Calculated properties

zinc-blende AlP in F-43m, Re on Al's site by DFT (r2SCAN) (remark: the spin is unsure) -> N_unpaired (q = +2) 2, N_unpaired (q = +1) 1, N_unpaired (q = 0) 0.0, m_loc(Re), q = +2, PAW-sphere projection 1.38 Bohr magnetons, m_loc(Re), q = +1, PAW-sphere projection 0.73 Bohr magnetons
N substituting for O near the interface of Al₂O₃ on GaN(0001), interface 2 between GaN (N face, (0001̄)) and amorphous Al₂O₃, 4.6 Å into the Al₂O₃, 3 Al nearest neighbours by hybrid DFT (HSE06) (remark: one site in one model; this method missed its lab check; includes rebonding) -> Franck–Condon (vertical) charge transition level, 0 → -1, above the GaN valence band edge 3.81 eV, E_relax after vertical transition (0 → -1) 2.10 eV, Franck–Condon (vertical) charge transition level, -1 → 0, above the GaN valence band edge -0.07 eV, E_relax after vertical transition (-1 → 0) 1.78 eV, ΔQ = (Σ mi ΔR_i²)^½ between charge states 0 and -1 4.3 amu^½ Å
aminated (001) surface of monoclinic HfO₂ with 3.8 bridging NH₂ and 3.8 bridging OH groups per nm², O atom (bonded to N and Hf of the surface) of adsorbed atomic O, adsorbate coverage of 0.95 per nm² by r2SCAN ΔSCF on r2SCAN+rVV10 geometries (remark: its lab check passed, but had no case like this; the surface is metastable, as it has a lower form; at best metastable, as a reacted form is lower; a bond of the surface opens) -> O 1s core ionization energy (relative to the vacuum level of the surface with no adsorbate, calibrated using one experimental peak) 535.71 eV, ΔBE(O 1s) vs. the substrate peak 1.00 eV, initial-state component of the O 1s binding energy shift with respect to the substrate line 0.06 eV, O 1s XPS shift due to final-state effects, measured from the substrate's own peak 0.94 eV
the reaction CH3N(CH)NH2* → CH3NCH* + NH2* on W(110) by r2SCAN+rVV10//rev-vdW-DF2 (remark: the same calculation in rev-vdW-DF2 missed its lab check) -> energy barrier for the surface reaction from the adsorbed initial state 0.41 eV
Si₂H₆* → 2 SiH₃* on Si-terminated NbSi₂(101̄2) with 9.1 nm⁻² of preadsorbed Cl, periodic surface cell of 1.53 square nanometres by rev-vdW-DF2 (remark: this method missed its lab check on clean surfaces' barriers; the layer has a lower arrangement that the search missed; the surface itself rearranges; counts from the reactant's rearranged layer; the top may be too high, as its layer is in a higher form than the reactant's; the search may have missed a lower arrangement of the layer; may include a further rebuilding of the surface; getting through the layer probably has a higher barrier; only an estimate, as no saddle converged; it binds differently on the clean surface; the clean surface's value is doubtful) -> ΔETS relative to the clean surface (gas-phase reference for both) 1.82 eV
N diffusion along the coincidence interface of Ru(0001) with N-terminated TiN(111), 16:13 lattice match, 13.9° rotation, strains of 0.3% and 0.3% in TiN by DFT (PBEsol) (remark: the same calculation in r2SCAN missed its lab check; an idealized interface; some host atoms leave their sites in the lowest form) -> nitrogen interstitial migration energy in the [21̄1̄0] direction 1.80 eV, nitrogen interstitial migration energy in the [011̄0] direction 1.80 eV
AlH₃* + NiCl₂* → AlH₃Cl* + NiCl* on NiAl(100) (Al termination) by harmonic transition-state theory on optB88-vdW//rev-vdW-DF2 (remark: the same calculation in rev-vdW-DF2 missed its lab check on barriers) -> log10 of the forward rate coefficient in s⁻¹ per surface site at 200 °C, for unit coverages of the reactants 8.2, log10 of the forward rate coefficient in s⁻¹ per surface site at 300 °C, for unit coverages of the reactants 9.1, log10 of the forward rate coefficient in s⁻¹ per surface site at 400 °C, for unit coverages of the reactants 9.8, log10 of the site-normalized backward rate constant in s⁻¹ at unit coverages, 300 °C 8.5
oxygen vacancy near the GeO₂/Ge(111) interface, at a depth of 3.6 Å in amorphous GeO₂ from interface 1, 2-fold coordinated by Ge by hybrid DFT (HSE06) (remark: one site in one model; shallow levels aren't counted) -> stable charge state throughout the Ge band gap 0.00 e
amorphous In-Ga-Zn oxide (In:Ga:Zn = 1:1:2), O atom (neighbours Zn at 1.96 Å (which has 3 O), Zn at 2.02 Å (4 O), In at 2.19 Å (6 O), Ga at 2.23 Å (6 O), In at 2.37 Å (4 O); 3.15 Å from the defect) at an O vacancy with one H 3.1 Å away (charge 0; as H on metal; the missing O was bonded to 2 Ga and 1 Zn; the metals nearest to the vacant site are In at 1.9 Å, Zn at 2.2 Å, Ga at 2.7 Å, In at 3.0 Å and Ga at 3.1 Å) by DFT (r2SCAN) (remark: not checked against measurements; a learned potential made the glass; it may ionize in a larger cell; this form is never the stable one in HSE06) -> isotropic hyperfine interaction constant of the ¹⁷O nucleus -98.0 MHz, ¹⁷O hyperfine coupling Axx (smallest-magnitude principal value) -81.0 MHz, principal ¹⁷O hyperfine coupling constant of intermediate magnitude -82.0 MHz, ¹⁷O hyperfine coupling Azz (largest-magnitude principal value) -132 MHz
Mo(211) + 6.2 S/nm² (adsorbed on the bare surface), removal of one surface atom as Mo(g), in-plane supercell area: 0.97 nm2 by r2SCAN+rVV10 (remark: not checked against measurements; an upper bound; r2SCAN+rVV10's magnetism here may be an artefact) -> removal energy of the most easily removed site found, with surface species providing any ligands 6.38 eV
Zr_Si in Mo₃Si(110) (Si-terminated, top-plane site) by rev-vdW-DF2 (remark: this method missed its lab check on pure metals) -> reaction energy ΔE for host + Zr(s) → Zr-substituted host + Si(s) 1.34 eV, E_segr from a like site at 3.2 Å depth to this site (negative if exothermic) -0.82 eV
an adatom of Fe on free-standing monolayer 2H-MoTe2 by dielectric-dependent range-separated hybrid r2SCAN (remark: the defect holds the carrier little better than the perfect sheet does; the same atoms are lower as another defect; a charge is only barely stable; such values missed their lab check) -> ε(0/-) − Ev 1.79 eV, Ec − ε(0/-) 0.11 eV, ε(0/-1) − E_vac -3.61 eV
cubic Al4Sb3As in No. 215, Bi incorporated on the Al sublattice, an ordered alloy by hybrid DFT (HSE06) -> closest bismuth–arsenic distance, charge state +2 2.74 Å, off-center distance of the Bi dopant, charge state +2 0.07 Å, closest bismuth–antimony distance, charge state 0 2.92 Å, off-center distance of the Bi dopant, charge state 0 0.08 Å
BN in P63mc, wurtzite structure, in tension along [2-1-10], other stresses relaxed by DFT (r2SCAN) (remark: past the first instability in r2SCAN) -> true stress at 17.5% tensile strain 89.4 GPa, true stress at 20% tensile strain 92.2 GPa, true stress at 22.5% tensile strain 93.0 GPa, true stress at 25% tensile strain 92.5 GPa, true stress at 27.5% tensile strain 90.1 GPa
otherwise clean GaN(101̄0) containing one Sc in the nearest equivalent top site not bonded to the site, reaction NH3(g) + CH3* → NH2* + CH4(g) (exchange with a surface group; the molecule's H atom bonds to the surface group's C atom, and the rest of the molecule stays on the surface) at a surface Ga atom, co-adsorbed H on an adjacent N, slab supercell with 1.32 nm² surface area per side by ωB97M-V//r2SCAN+rVV10 (remark: not checked against measurements; the barrier may be largely the molecule's release from another site) -> activation barrier from the adsorbed state 1.63 eV, apparent barrier referenced to separated reactants 0.05 eV, reverse barrier height with respect to the products in their adsorbed state 1.61 eV
the gas-phase protolysis GaF3 + HN(CH3)2 → Ga(N(CH3)2)F2 + HF by ωB97X-D3(BJ) -> r(Ga–N) for the bond formed in the first product 1.79 Å, first-product Mayer bond order for the newly created Ga–N bond 1.23, Hirshfeld partial charge on the Ga atom of the first product 0.70 e, newly formed H–F bond distance in product 2 0.93 Å, second-product Mayer bond order for the newly created H–F bond 0.97
first intermediate in the aqueous cleavage of the Si-Si bond of Si(OH)3-SiH2SiH3 (a cluster model of silicon) by water, 3 further explicit waters, in pure water, associative path; at this point: adduct by ωB97M-V/SMD//B3LYP-D4 -> Si–Si(leaving group) Wiberg bond index 0.87, IAO partial charge of the central Si 1.54 e, IAO charge q(Si) of the leaving atom 0.09 e
amorphous InGaZnO4 of low density (5.53 g/cm³), O vacancy with one H 3.2 Å away (charge 0; as H on metal; the missing O was bonded to 3 In and 1 Ga; the metals nearest to the vacant site are In at 1.9 Å, Zn at 2.1 Å, In at 2.3 Å, Ga at 3.0 Å and Ga at 3.5 Å) by DFT (r2SCAN) (remark: not checked against measurements; a learned potential made the glass; this form is never the stable one in HSE06) -> overall ESR hyperfine broadening from In, Ga and H nuclei (standard deviation σ) 396.4 mT, square root of the second central moment of the full EPR spectrum due to In, Ga and H hyperfine interactions without the nucleus contributing most 63.0 mT, spin participation number divided by the number of atoms in the cell (N ≈ 170) 0.051
S_Te point defect in suspended monolayer 2H-WTe₂ by hybrid DFT (HSE06) (remark: not checked against measurements) -> formation energy of the neutral defect with α-S and solid Te as references -1.03 eV
the aqueous conversion of [Pb(C6H5O2)(H2O)2]⁺ (distorted seesaw, singlet, ligand bound by 1 phenolic O and 1 phenolic OH, protonated at coordinated phenolic O) to [Pb(C6H5O2)(H2O)3]⁺ (seesaw, singlet, ligand bound by 1 phenolic O, protonated at phenolic O), balanced by liquid water; ligand, in any protonation state: catecholate by ωB97M-V/SMD//B3LYP-D4 with no outer waters (remark: not checked against measurements) -> standard Gibbs energy difference (products − reactants) at 25 °C 16.4 kJ mol⁻¹
amorphous In-Ga-Zn oxide (In:Ga:Zn = 4:1:1), O atom (bonded to 4 In; 3.70 Å from the defect) at interstitial H (charge +1; as a hydroxyl; nearest metals Zn at 2.4 Å, Ga at 2.5 Å, In at 2.6 Å, In at 2.8 Å and In at 2.9 Å) by DFT (r2SCAN) (remark: such values missed their lab check; a learned potential made the glass) -> NQCC C_Q for ¹⁷O -2.40 MHz, asymmetry parameter η of the electric field gradient tensor 0.74
SiC in P6₃mc, hexagonal, B on the Si sublattice at the C-terminated core of the Frank partial dislocation of vacancy character, 4H polytype, b = 1/4[0001], line direction ⟨11-20⟩, fault plane (0001), lowest-energy core found, one defect every 12.3 Å along the line by HSE06 on r2SCAN geometries (remark: the same calculation in r2SCAN missed its lab check in Si) -> defect–dislocation interaction energy at EF = Eg/2 above the VBM, attraction counted as positive, charge 0 at the core and -1 in bulk 1.56 eV, binding energy to the dislocation in charge state 0 (positive = attractive) 2.98 eV, binding energy to the dislocation in charge state -1 (positive = attractive) 1.03 eV
Mg at the Rh(111)/bcc Ta(110) coincidence interface, one solute per 0.75 nm² of interface, lattice-matched at 6:5 surface cells with a 19.5° twist, mismatch strain of -0.4% and -2.4% taken up by Ta by DFT (PBEsol) (remark: not checked against measurements; an idealized interface, with no sites tried inside the Ta) -> ΔE_seg for the most stable segregation site, bulk Rh substitutional reference (negative = attractive) -0.17 eV
amorphous In-Zn mixed oxide with a molar In-to-Zn ratio of 1:2, Zn atom (bonded to 4 O; 2.45 Å from the defect) at interstitial H (charge -1; as a hydroxyl; nearest metals Zn at 2.5 Å, Zn at 2.6 Å, Zn at 2.6 Å, In at 2.7 Å and In at 2.7 Å) by DFT (r2SCAN) (remark: such values missed their lab check; a learned potential made the glass; it may ionize in a larger cell; metals trap two of the electrons, and in HSE06 such forms are almost never as stable as charge +1; includes a lasting rearrangement of the glass) -> nuclear quadrupole coupling constant C_Q of ⁶⁷Zn 19.8 MHz, asymmetry parameter η of the electric field gradient tensor 0.62
atomic hydrogen adsorbed on ZrAl₃(110) (D0_23 structure, Al termination), periodic surface cell of 1.47 square nanometres by optB88-vdW//rev-vdW-DF2 (remark: not checked against measurements; the surface itself rearranges) -> E_f per adsorbate at 23.8 nm⁻² (average, referenced to H₂(g)) -0.03 eV
diamond(111), with one H on each top C atom, after adsorbing 13.7 H per nm², in-plane supercell area: 0.88 nm2 by HSE06//r2SCAN+rVV10 (remark: a rebuilt layer, which a real surface needn't reach; r2SCAN+rVV10 missed its lab check on level shifts) -> highest occupied energy level in the top half of the slab with respect to vacuum -4.22 eV, conduction band minimum of the slab's upper half relative to vacuum -2.29 eV
AlCl₃ + HBr → AlBrCl₂ + HCl protolysis transition state in the gas phase, on the singlet surface by ωB97X-D3(BJ) -> distance between the Al and Cl atoms of the bond being broken 2.24 Å, Mayer bond order of the breaking Al–Cl bond 0.78, distance between the H and Br atoms of the bond being broken 1.68 Å, Mayer bond order of the breaking H–Br bond 0.49, Al-Br distance (forming bond) 2.42 Å, MBO of the forming Al–Br bond 0.72
Rh(CH₂CHCH)(CO)₂* → Rh(CO)₂* + CH₂CHCH* on Rh(100) by harmonic transition-state theory on RPBE//rev-vdW-DF2 -> log10 of the forward rate coefficient in s⁻¹ at 200 °C 11.2, log10 of the forward rate coefficient in s⁻¹ at 300 °C 11.5, log10 of the forward rate coefficient in s⁻¹ at 400 °C 11.8, log10 of the site-normalized backward rate constant in s⁻¹ at unit coverages, 300 °C 8.7
α-cristobalite SiO₂(101) surface with 4.9 single silanol groups per nm², band of the bend of CH bonded to two C and Hf (mixed with the C-C stretch of CH bonded to two C and Hf; the 2nd highest in wavenumber of 4 such; 6 modes per cell) at the reacting site after the step O-H* + Hf(MeCp)2Me(OMe) → O-Hf(MeCp)2Me* + MeOH, slab model with a cell area of 1.6 nm² by r2SCAN+rVV10 (remark: not checked against measurements; the product may have lower forms) -> per-cell infrared absorption intensity for light polarized normal to the surface 22 km/mol
amorphous HfOF2, reaction HfI4* → Hf vacancy + HfI4(g) at a top Hf atom (originally bonded to 6 F), 1.39 nm² cell by r2SCAN+rVV10 (remark: not checked against measurements; a state may be metastable; one site of one small amorphous model) -> ΔE_des of the etch product 2.04 eV
Ir-on-Ir(211) thermal ALD with a CpIr(CH2=CHCH=CH2) half-cycle followed by the NH₃ half-cycle, doses: 10 Pa for 2 s then 100 Pa for 10 s, with 5 s purges by a mean-field microkinetic model on RPBE//rev-vdW-DF2 (worse than guessing on published processes) (remark: this model missed its lab check; every site acts as a step edge in the model; the precursor already loosens a ligand as it lands; the model has no sink for the precursor's carbon, so any that stays limits growth; no growth of Ir, with solid C favoured; that may be false, as this functional puts deposition too far uphill) -> net growth per cycle of iridium at a deposition temperature of 100 °C 0.00 atoms/nm², net growth per cycle of iridium at a deposition temperature of 200 °C 0.00 atoms/nm²
Ge₄Se₃S in P1̄, triclinic, substitutional N on the Se site (NSe), ordered compound, not a random alloy, Wyckoff site 2i, 3 × Ge at d_avg = 2.56 Å by r2SCAN+rVV10 with HSE06 band edges + a polaron self-interaction correction (remark: may be too deep; this method missed its lab check) -> ε(0/-) − Ev 0.16 eV, Ec − ε(0/-) 1.30 eV